Simulation summary

CoZnZr in Cmcm, no. 63
functional: OFR2
density of electronic states g(E) within roughly 0.2 eV on either side of the Fermi level: 0.575 states/eV per atom

Al₄RhRu₃ in Cmmm, no. 65
functional: r2SCAN meta-GGA
density of electronic states g(E) within roughly 0.2 eV on either side of the Fermi level: 0.622 states/eV per atom

ordered Hf₀.₅Ti₀.₅Se₂ in P2/m, no. 10, at 1 GPa
functional: r2SCAN+D3(BJ)
density of electronic states g(E) within roughly 0.2 eV on either side of the Fermi level: 0.102 states/eV per atom

Zn2InN in P63/mmc, on the lattice of Mg2InN
functional: HSE06 hybrid DFT
density of electronic states g(E) within roughly 0.2 eV on either side of the Fermi level: 0.249 states/eV per atom

Ni2GaAl in P63/mmc
functional: GGA-PBEsol
density of electronic states g(E) within roughly 0.2 eV on either side of the Fermi level: 0.445 states/eV per atom

SSeTe₂Zr₂ in P3m1, no. 156, +1.6% uniaxial strain along [11-20]
functional: LAK
density of electronic states g(E) within roughly 0.2 eV on either side of the Fermi level: 0.420 states/eV per atom

NiCu4 in I4/m, -1.2% biaxial strain in the (001) plane
functional: optPBE-vdW
density of electronic states g(E) within roughly 0.2 eV on either side of the Fermi level: 0.434 states/eV per atom
strain energy: 1.555 meV/atom
average of the two in-plane principal stresses (tension taken as positive): -1.823 GPa

CGaSc₂Zr in P4/mmm, no. 123, on the lattice of Sc2TiGaC
functional: WC
density of electronic states g(E) within roughly 0.2 eV on either side of the Fermi level: 0.386 states/eV per atom

HfS₅SeTa₂ in P3m1, no. 156
functional: optPBE-vdW
density of electronic states g(E) within roughly 0.2 eV on either side of the Fermi level: 0.484 states/eV per atom

AgAu₅Si in P4/mmm, no. 123
functional: TM
remark: doubtful
density of electronic states g(E) within roughly 0.2 eV on either side of the Fermi level: 0.336 states/eV per atom

barium digermanide (BaGe₂) in P-3m1, no. 164
functional: HSE06 hybrid DFT
density of electronic states g(E) within roughly 0.2 eV on either side of the Fermi level: 0.075 states/eV per atom

Ta2MoN3 in R32
functional: r2SCAN-L
density of electronic states g(E) within roughly 0.2 eV on either side of the Fermi level: 0.408 states/eV per atom

W5Mo in P4/mmm
functional: BLYP
density of electronic states g(E) within roughly 0.2 eV on either side of the Fermi level: 0.533 states/eV per atom

titanium monosulfide (TiS) in P6₃/mmc, no. 194
functional: HSE06 hybrid DFT
density of electronic states g(E) within roughly 0.2 eV on either side of the Fermi level: 0.349 states/eV per atom
mean magnitude of the group velocity on the Fermi surface: 3.254 10⁵ m/s

AgPdTi₄ in Cmmm, no. 65
functional: WC
density of electronic states g(E) within roughly 0.2 eV on either side of the Fermi level: 0.595 states/eV per atom

Y4AgAl3 in Pmmm, on the lattice of Sc4AgAl3
functional: DFT-LDA
density of electronic states g(E) within roughly 0.2 eV on either side of the Fermi level: 0.602 states/eV per atom